When a surface Zn atom (bonded to 3 O, and to O of the adsorbate; 1.2 Å below the adsorbate-free surface's top heavy atom; one of 2 alike) beside intact adsorbed HCOOH on ZnO(0001) (wurtzite, hydroxylated, 5.6 bridging OH/nm²) (surface concentration Γ = 0.92 nm⁻²) is calculated with r²SCAN on r²SCAN+rVV10 geometries (remark: the slab has an unscreened polarization field; at best metastable, as a reacted form is lower; a bond of the surface opens), the atoms-in-molecules (AIM) charge on Zn in the ground state is 1.31 e, the Bader charge on Zn in the core-hole state, including the charge of the hole is 1.90 e and the peak-to-peak variation of the initial-state zinc 2p3/2 shift among like atoms is 0.30 eV.